Relaxed structures from a DFT study of interstitial W in Bi3SbTe6 (R-3m)

They can include metastable forms and reference structures, such as a clean host or a free molecule. Learned potentials proposed many of the starting structures, and made any amorphous part.

A periodic cell (Bi18Sb6Te36W, charge -2), relaxed in r2SCAN+rVV10:
61
Lattice="-4.3691 -2.5225 -10.4233 8.7383 5.045 -10.4233 0 -15.1351 0" pbc="T T T"
Bi 4.406 -0.02 -18.81
Sb 4.617 -7.951 -18.659
Te 2.115 1.202 -17.169
Te 2.336 -6.433 -17.109
Te 4.41 -2.58 -17.076
Te 4.227 -10.227 -16.833
Te -0.01 -12.703 -14.297
Te 2.198 -8.799 -14.266
Te -0.001 -5.029 -14.288
Te 2.188 -1.27 -14.277
Te 4.397 2.472 -14.306
Te 4.334 -5.118 -14.178
Te 6.644 -1.266 -14.21
Te 6.404 -8.844 -14.04
Bi 2.154 -11.393 -12.642
Bi -2.124 -11.283 -12.527
Bi 0.004 -7.613 -12.488
Bi -2.164 -3.856 -12.494
Bi 6.528 -3.765 -12.484
Bi 2.103 -3.748 -12.456
Sb 0.069 -0.021 -12.531
Bi 4.347 -0.003 -12.47
Bi 6.578 3.649 -12.379
Sb 4.285 -7.467 -12.35
Te -2.132 -13.872 -10.674
Te 0.059 -10.085 -10.508
Te 6.474 -6.363 -10.543
Te -0.03 -2.479 -10.471
Te 2.247 1.28 -10.548
Te -4.326 -10.178 -10.432
Te 4.316 -10.125 -10.404
Te -2.177 -6.385 -10.418
Te 2.133 -6.276 -10.389
Te 4.3 -2.495 -10.399
Te 6.576 1.165 -10.412
Bi 6.395 -8.944 -8.588
Bi -0.231 -12.841 -8.353
Bi -2.161 -8.968 -8.398
Bi 2.117 -8.876 -8.379
Sb -0.04 -5.014 -8.377
Bi 4.382 -5.05 -8.373
Bi 6.564 -1.363 -8.354
Bi 1.966 -1.098 -8.371
Sb 4.286 2.445 -8.422
Bi -2.227 -16.047 -8.308
Te 2.172 -11.477 -6.736
Te 4.349 -7.606 -6.667
Te -0.039 -7.486 -6.684
Te -2.133 -3.734 -6.699
Te 2.116 -3.739 -6.719
Te 4.335 0.012 -6.693
W -2.174 -13.816 -6.322
Te -2.042 -11.211 -6.099
Te 0.053 -0.058 -5.939
Te 0.063 -10.029 -3.805
Te 2.14 -6.222 -3.847
Te 2.278 1.269 -3.779
Te -0.022 -2.66 -3.73
Bi 0.045 -12.581 -2.076
Sb 0.009 -5.18 -1.967
Te -0.03 -0.018 -0.073

A periodic cell (Bi18Sb6Te36W, charge -2), relaxed in r2SCAN+rVV10:
61
Lattice="-4.3691 -2.5225 -10.4233 8.7383 5.045 -10.4233 0 -15.1351 0" pbc="T T T"
Sb 4.353 -7.535 -18.818
Bi 4.343 0.012 -18.725
Te 2.249 -6.424 -17.061
Te 2.073 1.192 -17.091
Te 4.318 -2.534 -16.999
Te 4.558 -10.182 -16.95
W 6.613 3.803 -15.424
Te -0.021 -5.072 -14.252
Te 4.375 2.523 -14.294
Te 0.027 -12.661 -14.178
Te 2.168 -8.817 -14.168
Te 6.475 -8.838 -14.238
Te 4.363 -5.196 -14.194
Te 6.56 -1.29 -14.176
Te 2.158 -1.223 -14.182
Bi -2.175 -11.391 -12.499
Bi -0.071 -7.553 -12.465
Bi 6.536 -3.861 -12.471
Bi -2.193 -3.786 -12.465
Bi 2.168 -3.764 -12.503
Sb 0.018 0.005 -12.462
Bi 2.255 -11.311 -12.389
Sb 4.224 -7.551 -12.393
Bi 4.441 0.042 -12.41
Bi 6.627 3.82 -12.443
Te -2.205 -13.86 -10.518
Te 0.013 -2.563 -10.521
Te -0.037 -10.137 -10.4
Te 6.544 -6.39 -10.433
Te -2.265 -6.291 -10.432
Te 2.125 -6.321 -10.401
Te 8.699 -2.579 -10.399
Te -4.315 -2.501 -10.367
Te 4.324 -2.539 -10.405
Te 2.158 1.238 -10.405
Te 4.331 -10.09 -10.32
Te 6.539 1.22 -10.325
Bi -2.177 -1.27 -8.467
Bi -0.092 -12.684 -8.363
Bi 2.155 -8.887 -8.38
Sb 0.025 -5.095 -8.399
Bi 4.386 -5.112 -8.361
Bi 2.09 -1.323 -8.365
Bi 6.492 -1.27 -8.384
Sb 4.296 2.474 -8.397
Bi 6.556 -8.865 -8.304
Bi -2.239 -8.788 -8.345
Te -2.264 -11.366 -6.673
Te 2.157 -11.427 -6.65
Te 2.138 -3.865 -6.679
Te 4.297 0.002 -6.651
Te 4.342 -7.609 -6.585
Te -0.062 -7.467 -6.635
Te -2.161 -3.591 -6.522
Te -0.032 -0.035 -6.389
Te -0.027 -10.108 -3.834
Te 2.061 -6.253 -3.767
Te -0.033 -2.605 -3.821
Te 2.242 1.283 -3.759
Bi 0.004 -12.633 -2.046
Sb -0.054 -5.188 -1.971

A periodic cell (Bi18Sb6Te36W, charge -3, atomic moments summing to 0.7 μB), relaxed in r2SCAN+rVV10:
61
Lattice="-4.3691 -2.5225 -10.4233 8.7383 5.045 -10.4233 0 -15.1351 0" pbc="T T T"
Bi 2.715 -3.894 -18.807
Sb 4.172 -7.13 -18.679
Bi 4.484 -0.785 -18.667
Te 4.356 -9.946 -17.136
Te 2.241 1.119 -17.147
W 4.441 -5.089 -16.754
Te 2.08 -6.459 -16.691
Te 4.327 -2.511 -16.103
Te 0.105 -12.677 -14.311
Te 0.037 -4.988 -14.278
Te 4.401 2.507 -14.301
Te 2.279 -8.877 -14.23
Te 6.51 -8.828 -14.169
Te 6.678 -1.17 -14.177
Te 2.021 -1.184 -14.101
Te 4.328 -5.204 -14.003
Bi -2.038 -11.338 -12.577
Bi 0.034 -7.56 -12.587
Bi 2.178 -11.349 -12.474
Bi 6.646 -3.777 -12.49
Bi -2.167 -3.744 -12.518
Bi 4.381 0.07 -12.458
Bi 6.575 3.695 -12.495
Sb -0.087 -15.035 -12.392
Sb 4.455 -7.74 -12.313
Bi 2.131 -3.674 -12.339
Te -2.049 -6.186 -10.611
Te 6.603 1.266 -10.558
Te 0.04 -10.046 -10.488
Te 6.503 -6.355 -10.522
Te 4.407 -2.515 -10.457
Te 2.158 -13.85 -10.411
Te -2.237 -13.748 -10.397
Te 4.4 -10.164 -10.395
Te 2.217 -6.326 -10.403
Te -0.036 -2.431 -10.442
Bi 4.294 -5.067 -8.487
Bi -2.264 -16.367 -8.377
Bi -0.062 -12.547 -8.401
Bi 6.586 -8.875 -8.365
Bi 2.125 -8.847 -8.393
Sb -0.057 -5.08 -8.442
Bi 2.237 -1.213 -8.395
Bi -2.643 -8.755 -8.344
Sb 4.453 2.454 -8.318
Te -2.178 -3.897 -6.766
Te -0.015 -15.096 -6.673
Te 2.261 -11.409 -6.691
Te 4.37 -7.575 -6.672
Te -0.076 -7.483 -6.746
Te 2.158 -3.792 -6.727
Te 4.505 -0.004 -6.741
Te -2 -11.368 -6.113
Te 2.188 -6.242 -3.877
Te 0.029 -2.487 -3.902
Te 2.259 -13.749 -3.802
Te 0.094 -10.041 -3.828
Sb 0.091 -4.949 -2.142
Bi 0.034 -12.663 -2.015
Te 0.112 -7.507 -0.326
Te 0.02 -0.037 -0.032

A periodic cell (Bi18Sb6Te36W, charge -3, atomic moments summing to 0.6 μB), relaxed in r2SCAN+rVV10 with forces of up to 0.13 eV/Å left:
61
Lattice="-4.3691 -2.5225 -10.4233 8.7383 5.045 -10.4233 0 -15.1351 0" pbc="T T T"
Sb 4.279 -7.518 -18.803
Bi 3.997 -0.185 -18.807
Te 2.208 -6.243 -17.151
Te 4.324 -10.02 -17.117
W 2.193 -1.212 -16.73
Te 2.179 -13.759 -16.374
Te 4.418 -2.567 -16.361
Te 6.504 -8.694 -14.309
Te 0.038 -5.09 -14.299
Te 4.417 -12.552 -14.225
Te 2.277 -8.826 -14.212
Te 6.649 -1.241 -14.202
Te -0.092 -12.65 -14.12
Te 4.349 -5.188 -14.142
Te 2.04 -1.286 -13.997
Bi 6.634 -11.254 -12.576
Bi -2.184 -3.786 -12.61
Bi 2.156 -11.314 -12.452
Bi -0.02 -7.566 -12.483
Bi 6.578 -3.855 -12.466
Bi 4.4 0.025 -12.49
Bi -2.302 -11.28 -12.443
Sb 4.378 -7.694 -12.4
Bi 2.219 -3.943 -12.36
Sb -0.101 -15.005 -12.301
Te 6.703 1.289 -10.806
Te 2.106 -13.907 -10.522
Te 4.435 -10.172 -10.463
Te -2.133 -6.266 -10.54
Te 4.326 -2.553 -10.503
Te 8.681 -2.426 -10.457
Te -2.253 -13.818 -10.412
Te -0.086 -10.042 -10.389
Te 2.205 -6.407 -10.418
Te 6.555 -6.39 -10.399
Te -0.013 -2.525 -10.382
Bi 2.111 -1.322 -8.488
Bi 0.005 -12.579 -8.361
Sb -0.105 -5.092 -8.437
Bi 4.405 -5.088 -8.385
Bi -2.243 -1.303 -8.394
Bi 6.429 -0.819 -8.367
Sb 4.812 2.07 -8.381
Bi 6.601 -9.106 -8.33
Bi 2.194 -8.947 -8.338
Bi -2.417 -8.646 -8.34
Te -2.232 -3.883 -6.763
Te 2.292 -11.465 -6.72
Te -2.292 -11.288 -6.722
Te 4.417 -7.658 -6.653
Te -0.028 -7.536 -6.698
Te 2.126 -3.831 -6.731
Te -0.018 -0.01 -6.663
Te 4.228 -0.078 -6.245
Te -0.001 -10.034 -3.882
Te 2.243 -6.33 -3.92
Te 0.035 -2.581 -3.898
Te 2.199 -13.812 -3.824
Sb 0.114 -5.041 -2.163
Bi -0.007 -12.611 -2.08
Te 0.073 -15.089 -0.131

A periodic cell (Bi18Sb6Te36W, charge -3, atomic moments summing to 2.2 μB), relaxed in r2SCAN+rVV10 with forces of up to 0.12 eV/Å left:
61
Lattice="-4.3691 -2.5225 -10.4233 8.7383 5.045 -10.4233 0 -15.1351 0" pbc="T T T"
Bi 2.738 -3.775 -18.798
Bi 4.507 -0.811 -18.653
Sb 4.175 -7.246 -18.555
Te 4.35 -9.976 -17.078
Te 2.223 1.13 -17.128
W 4.447 -5.125 -16.751
Te 1.991 -6.389 -16.725
Te 4.281 -2.528 -16.084
Te 0.084 -12.671 -14.295
Te 2.275 -8.861 -14.273
Te 0.041 -4.953 -14.252
Te 4.401 2.503 -14.29
Te 6.531 -8.812 -14.172
Te 6.696 -1.174 -14.195
Te 1.986 -1.146 -14.078
Te 4.33 -5.26 -14.013
Bi -2.08 -11.341 -12.574
Bi 0.054 -7.537 -12.593
Bi 2.191 -11.325 -12.491
Bi 6.644 -3.785 -12.511
Bi -2.167 -3.745 -12.502
Bi 4.432 0.046 -12.482
Bi 6.577 3.715 -12.495
Sb -0.114 -15.037 -12.401
Sb 4.465 -7.742 -12.303
Bi 2.155 -3.653 -12.336
Te -2.059 -6.201 -10.62
Te 6.594 1.266 -10.566
Te 0.023 -10.046 -10.507
Te 6.504 -6.344 -10.514
Te -0.025 -2.431 -10.453
Te 2.179 -13.858 -10.427
Te 4.398 -10.176 -10.39
Te 2.222 -6.318 -10.422
Te 4.446 -2.505 -10.432
Te -2.307 -13.714 -10.34
Bi 0.017 -12.586 -8.483
Bi 4.309 -5.083 -8.488
Bi -2.256 -16.345 -8.398
Bi 6.573 -8.89 -8.362
Bi 2.12 -8.847 -8.411
Sb -0.045 -5.06 -8.418
Bi 2.249 -1.22 -8.398
Bi -2.666 -8.745 -8.337
Sb 4.46 2.463 -8.315
Te -0.084 -7.483 -6.752
Te -2.166 -3.876 -6.777
Te 0.01 -15.092 -6.695
Te 2.262 -11.397 -6.707
Te 4.352 -7.584 -6.675
Te 2.152 -3.802 -6.721
Te 4.49 0.004 -6.724
Te -1.942 -11.454 -6.233
Te 2.202 -6.244 -3.875
Te 0.04 -2.481 -3.891
Te 2.239 -13.74 -3.8
Te 0.068 -10.062 -3.843
Sb 0.112 -4.965 -2.124
Bi 0.03 -12.663 -2.004
Te 0.084 -7.511 -0.306
Te 0.015 -0.036 -0.016

A periodic cell (Bi18Sb6Te36W, charge -4), relaxed in r2SCAN+rVV10:
61
Lattice="-4.3691 -2.5225 -10.4233 8.7383 5.045 -10.4233 0 -15.1351 0" pbc="T T T"
Te 4.389 -5.108 -20.783
Sb 4.465 -7.59 -18.845
Bi 4.264 -0.053 -18.706
Te 2.395 -6.352 -17.113
Te 2.099 -13.854 -16.971
Te 4.365 -10.029 -16.955
Te 4.338 -2.564 -16.947
Te 0.06 -5.04 -15.168
Te 4.426 -12.567 -14.16
Te 0.039 -12.64 -14.112
Te 6.566 -8.816 -14.113
Te 2.209 -8.677 -14.149
Te 4.351 -5.085 -14.101
Te 2.158 -1.29 -14.099
Te 6.659 -1.229 -14.093
Bi 2.254 -11.229 -12.465
Sb 4.377 -7.507 -12.517
Bi -0.181 -7.069 -12.515
Bi 1.332 -4.279 -12.54
Bi -1.832 -4.197 -12.527
Bi 6.555 -3.774 -12.454
Sb 0.079 -0.047 -12.51
Bi 4.405 -0.04 -12.454
Bi -2.122 -11.279 -12.375
Bi 6.669 3.767 -12.376
Te -2.113 -13.835 -10.44
Te 2.224 -13.787 -10.408
Te 4.455 -10.08 -10.434
Te 6.665 -6.354 -10.404
Te 4.354 -2.551 -10.405
Te 6.534 1.273 -10.361
Te 0.017 -10.029 -10.34
Te -4.293 -2.563 -10.333
Te 2.275 -6.347 -10.166
Te 0.02 -2.452 -10.159
Te -2.251 -6.361 -10.124
Bi 4.506 -5.154 -8.452
Bi 2.173 -1.119 -8.451
Bi 0.053 -12.506 -8.355
Sb 4.416 -12.548 -8.417
Sb -0.077 -5.11 -8.36
Bi 6.526 -1.301 -8.424
Bi -2.265 -8.916 -8.287
Bi 6.685 -8.867 -8.347
Bi 2.233 -8.828 -8.277
Bi -2.151 -1.249 -8.262
Te 2.149 -3.825 -6.845
Te 4.451 0.167 -6.692
Te 0.057 -15.083 -6.553
Te -2.19 -11.461 -6.557
Te -0.04 -7.588 -6.613
Te 4.451 -7.571 -6.551
Te -2.205 -3.841 -6.606
Te 2.26 -11.409 -6.543
Te 2.092 -6.443 -4.235
Te -0.146 -2.559 -4.239
W 2.196 -3.795 -4.118
Te 0.085 -10.097 -3.739
Te 2.348 1.181 -3.729
Sb 0.436 -4.828 -2.12
Bi 0.154 -12.645 -2.045

A periodic cell (Bi18Sb6Te36W, charge -4), relaxed in r2SCAN+rVV10:
61
Lattice="-4.3691 -2.5225 -10.4233 8.7383 5.045 -10.4233 0 -15.1351 0" pbc="T T T"
Sb 4.449 -7.592 -18.775
Bi 4.173 -0.036 -18.837
Te 4.322 -10.021 -17.104
Te 2.256 -6.26 -17.062
Te 4.457 -2.516 -17.029
Te 2.05 1.183 -16.959
Te -0.048 -12.829 -14.428
Te 1.973 -1.197 -14.429
Te 4.496 2.594 -14.35
Te 2.29 -8.696 -14.208
Te 6.542 -8.732 -14.183
Te 4.388 -5.007 -14.177
Te 6.718 -1.237 -14.213
Te 0.037 -5.155 -14.117
Bi 2.261 -11.361 -12.638
Sb -0.049 -0.029 -12.573
Bi 4.397 0.069 -12.638
Bi 6.611 3.815 -12.497
Bi -2.15 -11.343 -12.434
Bi 0.029 -7.636 -12.379
Sb 4.432 -7.567 -12.398
Bi -2.098 -3.77 -12.422
Bi 2.205 -3.759 -12.435
Bi 6.509 -3.726 -12.379
Te 2.025 1.17 -10.992
Te 4.354 -10.094 -10.535
Te 6.542 1.249 -10.536
Te 0.129 -10.22 -10.358
Te -4.278 -10.054 -10.427
Te -2.163 -6.274 -10.422
Te 6.597 -6.302 -10.419
Te 2.262 -6.245 -10.424
Te -4.359 -2.518 -10.418
Te 4.319 -2.348 -10.358
Te -2.146 -13.857 -10.338
Te 0.029 -2.498 -10.337
Bi 6.424 -8.981 -8.413
Bi -2.091 -8.87 -8.358
Bi 2.264 -8.727 -8.388
Sb 0.018 -4.965 -8.354
Bi 4.379 -4.943 -8.354
Bi 6.68 -1.245 -8.39
Bi 0.317 -12.725 -8.28
Bi -2.199 -1.268 -8.34
Bi 2.245 -0.928 -8.282
Sb 3.476 -13.126 -8.205
Te -2.203 -11.387 -6.659
Te -2.148 -3.861 -6.683
Te 2.144 -3.779 -6.656
Te 0.076 -7.527 -6.641
Te 4.421 -7.494 -6.602
Te -0.085 -0.052 -6.429
Te 2.063 -11.104 -6.303
Te 4.522 -0.225 -6.306
W 4.118 -12.756 -5.563
Te 2.087 1.204 -4.059
Te 2.225 -6.306 -3.756
Te 0.075 -2.582 -3.77
Te -0.074 -10.001 -3.691
Bi 0.058 -12.544 -1.996
Sb 0.026 -4.99 -1.98

A periodic cell (Bi18Sb6Te36W, charge -4, atomic moments summing to 1.4 μB), relaxed in r2SCAN+rVV10:
61
Lattice="-4.3691 -2.5225 -10.4233 8.7383 5.045 -10.4233 0 -15.1351 0" pbc="T T T"
Sb 4.469 -7.576 -18.841
Bi 4.283 -0.062 -18.717
Te 2.41 -6.356 -17.105
Te 2.114 -13.869 -17.005
Te 4.361 -10.037 -16.965
Te 4.345 -2.562 -16.943
Te 0.105 -5.014 -15.171
Te 4.415 -12.583 -14.151
Te 0.042 -12.657 -14.127
Te 6.549 -8.802 -14.128
Te 2.219 -8.695 -14.149
Te 4.336 -5.075 -14.104
Te 2.161 -1.309 -14.107
Te 6.662 -1.22 -14.103
Bi 2.238 -11.234 -12.469
Sb 4.373 -7.521 -12.501
Bi -0.156 -7.042 -12.531
Bi -1.797 -4.195 -12.527
Bi 1.418 -4.234 -12.537
Bi 6.546 -3.77 -12.452
Sb 0.063 -0.047 -12.501
Bi 4.398 -0.046 -12.451
Bi -2.116 -11.328 -12.365
Bi 6.631 3.797 -12.371
Te -2.089 -13.864 -10.466
Te 4.444 -10.045 -10.458
Te 2.228 -13.812 -10.388
Te -4.343 -10.164 -10.373
Te 0.016 -10.01 -10.373
Te 6.647 -6.335 -10.385
Te -4.28 -2.573 -10.365
Te 4.352 -2.555 -10.38
Te 6.535 1.283 -10.382
Te -2.239 -6.361 -10.159
Te 2.28 -6.332 -10.165
Te 0.042 -2.453 -10.157
Sb 4.429 -12.556 -8.421
Bi 0.057 -12.505 -8.376
Bi 6.69 -8.862 -8.368
Bi 4.504 -5.156 -8.426
Sb -0.079 -5.109 -8.354
Bi 6.528 -1.3 -8.415
Bi 2.176 -1.119 -8.424
Bi -2.158 -16.378 -8.269
Bi -2.262 -8.903 -8.295
Bi 2.234 -8.838 -8.277
Te 2.134 -3.832 -6.782
Te 4.462 0.183 -6.678
Te 0.039 -15.064 -6.561
Te -2.193 -11.445 -6.58
Te 2.252 -11.413 -6.555
Te -0.035 -7.591 -6.616
Te 4.461 -7.597 -6.553
Te -2.204 -3.832 -6.612
Te 2.076 -6.47 -4.188
Te -0.18 -2.54 -4.208
W 2.162 -3.798 -4.043
Te 0.066 -10.093 -3.731
Te 2.336 1.2 -3.73
Bi 0.142 -12.656 -2.052
Sb 0.368 -4.873 -2.131

A periodic cell (Bi18Sb6Te36W, charge -2), relaxed in r2SCAN+rVV10:
61
Lattice="-4.3691 -2.5225 -10.4233 8.7383 5.045 -10.4233 0 -15.1351 0" pbc="T T T"
Sb 4.221 -7.178 -18.674
Bi 4.516 -0.483 -18.747
Te 4.374 -9.909 -17.12
Te 2.26 1.149 -17.142
Te 2.059 -6.358 -16.827
W 4.479 -5.066 -16.749
Te 4.318 -2.471 -16.239
Te 0.109 -12.684 -14.295
Te 2.282 -8.845 -14.269
Te 0.025 -4.994 -14.306
Te 4.413 2.511 -14.259
Te 6.522 -8.851 -14.155
Te 6.647 -1.182 -14.191
Te 2.077 -1.205 -14.117
Te 4.316 -5.186 -14.022
Bi 0.002 -7.579 -12.648
Bi -2.045 -11.342 -12.547
Bi 2.176 -11.33 -12.475
Bi -2.149 -3.769 -12.497
Bi 6.644 -3.773 -12.505
Bi 4.36 0.05 -12.456
Sb -0.076 -15.042 -12.386
Bi 2.118 -3.699 -12.359
Bi 6.587 3.686 -12.437
Sb 4.458 -7.72 -12.341
Te -2.052 -6.215 -10.608
Te 0.044 -10.034 -10.49
Te 6.508 -6.356 -10.533
Te 4.379 -2.546 -10.485
Te 6.629 1.204 -10.457
Te -2.209 -13.772 -10.406
Te 2.162 -13.826 -10.418
Te 4.404 -10.151 -10.384
Te 2.178 -6.34 -10.404
Te -4.329 -2.585 -10.415
Te -0.029 -2.436 -10.424
Bi 4.236 -5.141 -8.574
Bi -2.24 -16.348 -8.367
Bi -0.061 -12.528 -8.376
Bi 2.127 -8.868 -8.381
Bi -2.574 -8.798 -8.366
Bi 6.597 -8.846 -8.375
Sb -0.064 -5.083 -8.425
Bi 2.232 -1.221 -8.388
Bi 6.922 -1.475 -8.325
Sb 4.453 2.468 -8.342
Te 0.006 -15.084 -6.66
Te 2.28 -11.416 -6.68
Te 4.364 -7.577 -6.671
Te -0.098 -7.503 -6.742
Te -2.156 -3.847 -6.71
Te 2.144 -3.812 -6.745
Te 4.489 0.012 -6.708
Te -1.969 -11.328 -6.073
Te 2.149 -6.271 -3.882
Te 0.026 -2.521 -3.851
Te 2.27 -13.765 -3.796
Te 0.114 -10.061 -3.807
Sb 0.063 -4.976 -2.127
Bi 0.049 -12.665 -2.028
Te 0.075 -7.542 -0.267

A periodic cell (Bi18Sb6Te36W, charge +6), relaxed in r2SCAN+rVV10 with forces of up to 0.17 eV/Å left:
61
Lattice="-4.3691 -2.5225 -10.4233 8.7383 5.045 -10.4233 0 -15.1351 0" pbc="T T T"
Sb 4.296 -7.628 -18.799
Bi 4.336 -0.08 -18.671
Te 4.34 -10.013 -17.033
Te 2.223 -6.333 -17.05
Te 4.33 -2.58 -17.011
Te 2.114 1.219 -17.015
Te -0.002 -5.066 -14.254
Te 6.605 -1.307 -14.257
Te -0.035 -12.647 -14.183
Te 2.229 -8.775 -14.175
Te 6.497 -8.78 -14.178
Te 4.306 -5.142 -14.165
Te 2.116 -1.206 -14.198
Te 4.344 2.498 -14.248
Sb -0.053 -15.08 -12.564
Bi 6.552 3.748 -12.573
Bi 2.208 -11.323 -12.521
Sb 4.363 -7.621 -12.479
Bi -2.143 -3.762 -12.541
Bi 2.12 -3.748 -12.519
Bi 0.157 -7.464 -12.303
Bi 6.319 -3.925 -12.285
Bi 4.139 0.097 -12.313
Bi -2.07 -11.396 -12.243
Te 2.151 -6.3 -10.47
Te -2.171 -13.873 -10.428
Te 2.163 -13.875 -10.434
Te -0.007 -10.106 -10.415
Te 4.413 -10.136 -10.416
Te 8.721 -10.089 -10.437
Te -2.223 -6.271 -10.407
Te 6.512 -6.334 -10.387
Te 4.317 -2.535 -10.411
Te 8.658 -2.544 -10.437
Te -0.014 -2.44 -10.393
Te 6.577 1.29 -10.434
Bi -2.442 -8.973 -8.508
Bi 2.421 -8.916 -8.491
Sb 0.023 -4.713 -8.505
Bi -2.223 -16.375 -8.294
Bi -0.105 -12.605 -8.275
Sb 4.338 -12.627 -8.266
Bi 6.574 -8.894 -8.306
Bi 4.392 -5.033 -8.277
Bi 6.472 -1.262 -8.348
Bi 2.135 -1.15 -8.297
Te -0.054 -7.495 -7.005
Te 2.252 -11.378 -6.673
Te -2.115 -3.782 -6.666
Te 2.109 -3.791 -6.668
Te -2.309 -11.382 -6.641
Te 4.364 -7.578 -6.606
Te 4.36 0.057 -6.579
Te -0.037 -15.123 -6.544
W -0.038 -7.594 -4.511
Te -0.07 -10.07 -3.93
Te 2.074 -6.305 -3.942
Te 2.189 -13.818 -3.775
Te 0.013 -2.601 -3.735
Bi -0.036 -12.814 -1.858
Sb 0.017 -4.816 -1.7

A periodic cell (Bi18Sb6Te36W, charge +5, atomic moments summing to 1 μB), relaxed in r2SCAN+rVV10 with forces of up to 0.16 eV/Å left:
61
Lattice="-4.3691 -2.5225 -10.4233 8.7383 5.045 -10.4233 0 -15.1351 0" pbc="T T T"
Te 4.372 -5.098 -20.814
Sb 4.346 -7.403 -18.82
Bi 4.407 0.012 -18.804
Te 2.222 -6.324 -17.127
Te 2.105 -13.728 -17.05
Te 4.224 -10.123 -17.042
Te 4.334 -2.483 -16.994
W 1.927 -11.098 -15.771
Te 0.016 -5.112 -14.263
Te 0.162 -12.574 -14.161
Te 4.268 -12.537 -14.244
Te 2.227 -8.933 -14.19
Te 6.522 -8.769 -14.204
Te 4.383 -5.146 -14.188
Te 2.082 -1.28 -14.159
Te 6.567 -1.185 -14.215
Bi -2.143 -3.86 -12.575
Bi -2.253 -11.302 -12.541
Bi 6.558 -11.275 -12.511
Bi -0.102 -7.601 -12.47
Bi 2.212 -3.858 -12.513
Bi 6.551 -3.732 -12.55
Bi 4.293 0.023 -12.527
Sb 4.552 -7.489 -12.33
Sb -0.013 -0.176 -12.325
Bi 2.208 -11.404 -12.21
Te 6.55 -6.285 -10.531
Te 6.575 1.231 -10.469
Te -2.177 -13.89 -10.439
Te -0.068 -10.106 -10.369
Te 4.384 -10.11 -10.387
Te -2.215 -6.296 -10.405
Te 2.183 -6.346 -10.437
Te -0.024 -2.505 -10.441
Te 4.357 -2.5 -10.428
Te 2.229 1.242 -10.323
Bi 6.623 -8.885 -8.646
Bi 2.03 -8.943 -8.522
Bi 4.373 -4.908 -8.512
Sb 0.017 -5.138 -8.35
Bi -2.129 -1.313 -8.426
Bi 6.531 -1.17 -8.361
Bi -0.092 -12.691 -8.34
Sb 4.235 -12.629 -8.324
Bi -2.272 -8.773 -8.324
Bi 2.162 -1.302 -8.28
Te -2.299 -11.382 -6.656
Te 2.189 -11.393 -6.651
Te 0.007 -7.537 -6.663
Te 2.165 -3.856 -6.669
Te -2.099 -3.83 -6.704
Te 4.259 -7.566 -6.565
Te -0.057 -0.041 -6.58
Te 4.349 0.054 -6.616
Te 0.016 -10.078 -3.865
Te 2.121 -6.288 -3.8
Te -0.046 -2.606 -3.785
Te 2.301 1.279 -3.758
Bi 0.073 -12.583 -2.115
Sb -0.113 -4.969 -2.037
Te 0.011 -0.035 -0.062

A periodic cell (Bi18Sb6Te36W, charge +3, atomic moments summing to 2.5 μB), relaxed in r2SCAN+rVV10:
61
Lattice="-4.3691 -2.5225 -10.4233 8.7383 5.045 -10.4233 0 -15.1351 0" pbc="T T T"
Sb 4.508 -7.643 -18.89
Bi 4.346 0.016 -18.748
Te 2.131 -13.845 -17.085
Te 4.438 -10.032 -17.127
Te 2.187 -6.389 -17.103
Te 4.353 -2.535 -17.005
W 0.037 -7.557 -15.646
Te 0.02 -12.717 -14.162
Te 4.361 -12.57 -14.244
Te 6.531 -8.787 -14.197
Te 2.175 -8.748 -14.179
Te 0.045 -5.097 -14.234
Te 4.437 -5.091 -14.218
Te 2.158 -1.246 -14.197
Te 6.663 -1.184 -14.198
Bi -2.143 -11.41 -12.476
Bi 6.533 -11.301 -12.468
Bi 6.659 -3.752 -12.516
Sb 0.07 -0.072 -12.478
Bi 4.389 0.066 -12.518
Bi 2.172 -11.396 -12.445
Sb 4.507 -7.461 -12.438
Bi -2.203 -3.8 -12.434
Bi 2.315 -3.78 -12.445
Bi 0.044 -7.554 -12.284
Te 6.599 -6.33 -10.53
Te 4.404 -2.515 -10.492
Te -2.167 -13.86 -10.416
Te -4.338 -10.094 -10.43
Te 0.022 -10.104 -10.357
Te 4.375 -10.067 -10.418
Te 2.216 -6.309 -10.427
Te 0.053 -2.556 -10.433
Te -4.341 -2.522 -10.427
Te 6.596 1.243 -10.447
Te 2.216 1.259 -10.43
Te -2.169 -6.286 -10.33
Bi 4.393 -5.06 -8.574
Sb 4.365 -12.545 -8.402
Bi 2.109 -8.836 -8.405
Bi 6.625 -8.803 -8.401
Sb -0.089 -5.152 -8.449
Bi -2.108 -1.315 -8.381
Bi 2.261 -1.235 -8.377
Bi 6.568 -1.208 -8.377
Bi 0.049 -12.678 -8.337
Bi -2.228 -8.863 -8.335
Te -2.233 -11.433 -6.671
Te 2.278 -11.373 -6.664
Te 2.253 -3.873 -6.677
Te -2.103 -3.83 -6.662
Te 4.41 0.095 -6.687
Te -0.014 -7.524 -6.644
Te 4.382 -7.517 -6.606
Te 0.063 -0.045 -6.603
Te 0.078 -10.079 -3.852
Te 2.247 -6.226 -3.761
Te 2.296 1.229 -3.773
Te -0.01 -2.579 -3.733
Bi 0.078 -12.628 -2.113
Sb -0.066 -4.973 -2.005
